First-principles data

Calculations on Sr<sub>8</sub>Cu<sub>7</sub>Pd intermetallic (P-6m2) (far pair) with r2SCAN meta-GGA yield a lattice constant a of 8.623 Å, a lattice constant c of 15.69 Å and a shortest distance between the two Pd atoms of 4.979 Å.
With rev-vdW-DF2, we obtain for Sc<sub>3</sub>Ru<sub>2</sub>Al intermetallic (P4/mmm) a calculated band gap of 0.00 eV.
Calculations on Rh substituting for W in 2H-WS2 (P63/mmc) (1 in 8) with DFT-LDA (remark: doubtful: the moment doesn't fit the electron count, so bands are partly filled on this k-mesh) yield a net spin moment of the cell of 0.734 μB and a largest spin moment on one atom of 0.210 μB.
With r2SCAN meta-GGA, we obtain for GdZnAsO (P4/nmm) a largest spin moment on one atom of 6.916 μB.
Calculations on a neutral Ni-site vacancy (VNi) in TaRhNi<sub>4</sub> intermetallic (F-43m) (24-atom cell) with v2-sregTM yield a density of states within about 0.4 eV of the Fermi level of 1.179 states/eV per atom.
Calculations on a K-for-vanadium substitution (K<sub>V</sub>) in CsCl-type VRu (1 in 16) with MS-B86bl yield a density of states within about 0.4 eV of the Fermi level of 1.223 states/eV per atom.
Calculations on a substitutional Hf atom (HfIr) in Ir (1 in 27) with r2SCAN meta-GGA yield a lattice constant a of 3.859 Å, a mean distance from the doped site to its 12 nearest neighbours of 2.725 Å and a change in volume per atom of 1.197 %.
With PET-MAD-S 1.6+D3(BJ) (machine-learned potential), we obtain for Al5InGa2P2As6 (Cm) a formation energy of -0.53 eV/atom.
Calculations on Si substituting for As in K2CaMgAs2 (P-4m2) (1 in 8) with MACE-MPA-0 (machine-learned potential) yield a substitution energy of 2.11 eV.
Calculations on the ε-Cu<sub>3</sub>Sn (001) surface (Pmmn) (9.6 Å film) with r2SCAN meta-GGA yield a surface energy of 0.87 J/m2.
With r2SCAN meta-GGA, we obtain for a Zr-for-vanadium substitution (Zr<sub>V</sub>) in Nb<sub>2</sub>VRh intermetallic (P4<sub>2</sub>/mmc) (1 in 8) a lattice constant a of 5.075 Å, a lattice constant c of 5.024 Å, a mean distance from the doped site to its 14 nearest neighbours of 3.000 Å and a change in volume per atom of 1.571 %.
Calculations on a 2D sheet of magnesium molybdenum fluoride (MgMoF<sub>6</sub>) (C2/m) (2 layers) with HSE06+D3 yield an ionization potential of 7.75 eV.
With LAK, we obtain for Pb8Se3S5 (P2/m) a volume of 29.3 Å³/atom.
Calculations on a B-for-C substitution (BC) (next to 6 Nb) in TiNbCAs (P-3m1) (1 in 8) with HSE06 hybrid DFT yield a density of states within about 0.4 eV of the Fermi level of 0.213 states/eV per atom.
With N12, we obtain for the Na<sub>2</sub>CN<sub>2</sub> (010) surface (C2/m) (4.9 Å film) (remark: doubtful: it includes the strain energy of another functional's geometry) a surface energy of 0.26 J/m2.
With OFR2, we obtain for Ge6Se5S (Imm2) a density of states within about 0.4 eV of the Fermi level of 0.097 states/eV per atom.
Calculations on TiMo<sub>2</sub>Si<sub>3</sub>Ge<sub>3</sub> (C2) with GGA-PBEsol yield a density of states within about 0.4 eV of the Fermi level of 0.380 states/eV per atom and an energy of mixing from TiMo2Ge6 and TiMo2Si6 in the C222 structure of 26.27 meV/atom.
Calculations on a Br-for-Cl substitution (BrCl) in Ag<sub>2</sub>ClF<sub>2</sub> (Fddd) (1 in 6) with r2SCAN meta-GGA yield a substitution energy of 0.20 eV.
Calculations on the (10-10) surface plane of yttrium zinc germanide (Y<sub>2</sub>Zn<sub>6</sub>Ge<sub>3</sub>) (P-62m) (12.9 Å film) with vdW-DF-cx yield a density of states within about 0.2 eV of the Fermi level of 0.379 states/eV per atom.
Calculations on the (10-10) surface plane of Ca<sub>3</sub>Pt<sub>2</sub>In<sub>3</sub> intermetallic (P-62m) (12.7 Å film) with GGA-PBEsol yield a surface energy of 0.97 J/m2.
Calculations on rubidium molybdenum arsenide (Rb<sub>2</sub>Mo<sub>3</sub>As<sub>3</sub>) (P-6m2) with N12 yield a density of states within about 0.4 eV of the Fermi level of 0.549 states/eV per atom.
Calculations on the (10-10) surface plane of Ti<sub>3</sub>MoAl<sub>2</sub> intermetallic (P-3m1) (11.6 Å film) with r2SCAN meta-GGA yield a work function of 3.98 eV.
Calculations on Mg<sub>7</sub>In<sub>2</sub> intermetallic (P-31m) with r2SCAN+D4 (remark: doubtful: it includes the strain energy of another functional's geometry) yield a formation energy of -0.05 eV/atom.
Calculations on a neutral Ta-site vacancy (VTa) (site 4 of 5) in ordered Ta<sub>7</sub>W<sub>0.5</sub>Mo<sub>0.5</sub> (P4/mmm) (32-atom cell, from the pure elements) with r2SCAN+SOC yield a formation energy of 3.38 eV.
With GGA-PBEsol, we obtain for a (100) thin film of ZrCoBC (about 10 Å thick (on the ordered crystal's own axes), with Pt for the outermost Co) a calculated band gap of 0.00 eV.
With HSE06 hybrid DFT, we obtain for the (11-20) surface of Sc4Pt2AgZn (R-3m) (4.7 Å film) a calculated band gap of 0.00 eV.
Calculations on a (110) thin film of MnFe<sub>3</sub>PtPd intermetallic (about 8 Å thick (on the ordered crystal's own axes), with Ni for the outermost Mn) with HSE06 hybrid DFT yield a work function of 4.59 eV.
Calculations on C substituting for Ge in SnGeSi6 (Pmm2) (1 in 4) with HSE06 hybrid DFT yield a substitution energy of 1.81 eV.
With PET-MAD-S 1.6 (machine-learned potential), we obtain for the (010) surface plane of Pd<sub>3</sub>Au<sub>4</sub>Cu intermetallic (C2/m) (6.0 Å film) a surface energy of 1.36 J/m2.
Calculations on Mg<sub>2</sub>Ir<sub>5</sub>B<sub>2</sub>Ge (P4/mbm) with DFT-LDA yield a density of states within about 0.4 eV of the Fermi level of 0.172 states/eV per atom.
Calculations on CaPd12 (P6/mmm) with GFN1-xTB (tight binding) yield a shear modulus (Hill average) of 21.51 GPa, a Young's modulus (Hill average) of 61.07 GPa, an elastic constant C11 of 164.1 GPa, an elastic constant C12 of 118.8 GPa, an elastic constant C13 of 104.3 GPa and an elastic constant C33 of 161.2 GPa.
Calculations on Zr3Ir4 (R-3) with HSE06 hybrid DFT yield a density of states within about 0.4 eV of the Fermi level of 0.453 states/eV per atom.